- Zr₄PdZn in P4/mmm: r2SCAN average atomic basin volume of zirconium from Bader analysis 18.4 Å3, average atomic basin volume of palladium from Bader analysis 23.6 Å3, average atomic basin volume of zinc from Bader analysis 21.0 Å3
- AgZn₄Ga₅ in C2/m: r2SCAN ratio of absorption cross-section to particle volume for a small sphere suspended in water at wavelengths of 400 to 700 nm 5.3 μm²/μm³, ratio of absorption cross-section to particle volume for a small sphere suspended in water at wavelengths of 700 to 1350 nm 1.3 μm²/μm³